{"compound": "TiPtAl", "space_group": "P63/mmc", "system": "+1.2% uniaxial strain along [11-20]", "method": "r2SCAN meta-GGA", "cell volume per atom [A^3/atom]": 15.3}
{"compound": "Mg₃Ru", "space_group": "P6₃/mmc", "method": "r2SCAN meta-GGA", "cell volume per atom [A^3/atom]": 17.4}